Calculated properties

| Crystal | Space group | Case | Functional | Remark | Result |
|---|---|---|---|---|---|
| bare, unpassivated (10-10) GaN | - | surface Ga atom (bonded to 3 N, and to C of the adsorbate; 0.2 Å above the adsorbate-free surface's top heavy atom) beside reacted AlMe2Cl (split into CH3AlCl (on Ga and N) and CH3 (on Ga)), at a coverage of 1.01/nm² | r²SCAN on r²SCAN+rVV10 geometries | other products may be lower | Bader charge on Ga in the ground state 1.48 e; Bader atomic charge q(Ga) in the core-hole final state, hole charge counted 1.77 e |
| bare, unpassivated (110) In0.5Ga0.5As | - | surface Ga atom (bonded to 3 As, and to F of the adsorbate; 0.4 Å below the adsorbate-free surface's top heavy atom) beside reacted XeF2 (split into Xe (with no bond to the surface), F (on Ga) and F (on As)), at a coverage of 0.69/nm² | r²SCAN on r²SCAN+rVV10 geometries | the alloy is an ordered stand-in; other products may be lower | Bader charge on Ga in the ground state 1.06 e; Bader atomic charge q(Ga) in the core-hole final state, hole charge counted 1.07 e |
| hydroxylated bixbyite In2O3(111) surface with 3.4 bridging OH groups per nm² | - | Ga atom (in CH4GaO; bonded to O and C, and to 2 O of the surface) of the adsorbed product of the step O-GaMe2* + H2O → O-GaMe(OH)* + CH4 (earlier: GaMe3 binds at O-H and loses Me as CH4), at a coverage of 0.56/nm² | r²SCAN on r²SCAN+rVV10 geometries | the product may have lower forms | Bader charge on Ga in the ground state 1.66 e; Bader atomic charge q(Ga) in the core-hole final state, hole charge counted 2.03 e; change in adsorbate Bader electron population from the ground state to the core-hole state (overestimates electron transfer) 0.30 |
| amorphous Si2N2O with 1.7 NH2, 3.4 OH and 3.4 NH per nm² | - | Ga atom (bonded to 3 C, and to O of the surface) of intact adsorbed GaMe3, coverage 0.85 per nm² | r²SCAN on r²SCAN+rVV10 geometries | one small patch, and a learned potential made the glass; the surface is metastable, as it has a lower form | Bader charge on Ga in the ground state 1.34 e; Bader atomic charge q(Ga) in the core-hole final state, hole charge counted 1.62 e; change in adsorbate Bader electron population from the ground state to the core-hole state (overestimates electron transfer) 0.13 |
| zinc-blende GaAs | F-43m | Ga on As's site next to a vacancy of As, charge +1, atom: Ga with 3 As at 2.40 to 2.41 Å, 3.6 Å from the defect | DFT-r2SCAN | - | ground-state Bader charge of Ga 0.59 e; change in Ga Bader charge relative to the perfect crystal -0.08 e |
| zincblende gallium phosphide | - | nitrogen–oxygen defect pair (N_P–O_P), q = -1 | DFT-r2SCAN | - | Bader charge of one Ga atom 6.0 Å from the defect center 0.78 e; Bader charge of one P atom 6.0 Å from the defect center -0.81 e |
| excess Ga atom in non-crystalline La2Si2O7 | - | net charge +3, mean of the cells | DFT-r2SCAN | a learned potential made the glass | Ga Bader charge, initial configuration of migration 1.97 e; net spin moment at the start of migration 0.0 μ_B; minimum Ga–neighbour separation at the beginning of the migration path 1.80 Å; host strain energy at the start of the migration path 5.92 eV |
| RuTi | Pm-3m | vacancy-mediated migration of gallium, substitutional on the Ru site, paired with V_Ru | DFT-r2SCAN | - | Bader charge of Ga in the lowest-energy configuration -0.99 e; μ(Ga) in the lowest-energy state 0 μ_B; relaxation volume in the lowest-energy state -1.6 Å3; nearest gallium-titanium separation in the lowest-energy state 2.68 Å; nearest gallium-ruthenium separation in the lowest-energy state 3.01 Å |
| extra Ga atom in amorphous SiO2 with one OH group per six Si | - | net charge +1, mean of the cells | DFT-r2SCAN | the glass is a bond-switching model | Ga Bader charge, initial configuration of migration 1.16 e; net spin moment at the start of migration 0.0 μ_B; minimum Ga–neighbour separation at the beginning of the migration path 2.06 Å; host strain energy at the start of the migration path 2.49 eV |
| Ti2AlN | P63/mmc | gallium in an interstitial position | DFT-r2SCAN | - | Bader charge on Ga -2.54 e; local magnetic moment on Ga 0 μ_B; V_rel 10.9 Å3; nearest Ga–Al separation 2.28 Å; nearest Ga–Ti separation 2.76 Å |
| an extra Ga atom in amorphous Ta50C25N25 | - | relaxed from the largest voids, mean over sites | DFT-r2SCAN | a learned potential made the glass | net Bader charge on Ga at the saddle point of the lowest-barrier jump 0.12 e; Bader volume of Ga at the transition state of the easiest hop 14.9 Å3; μ(Ga) at the saddle point, lowest-barrier hop 0 μ_B; minimum Ga–neighbour separation at the saddle point of the most facile hop 2.12 Å |
| β-gallium oxide | - | chlorine–zinc defect pair (Cl_O–Zn_Ga), net charge 0, O and Ga sites with O–Ga bond lengths of 1.84–1.94 Å (×3) and 1.84–1.87 Å (×4) respectively | DFT-r2SCAN | - | Bader charge of one Ga atom 4.2 Å from the defect center 1.89 e |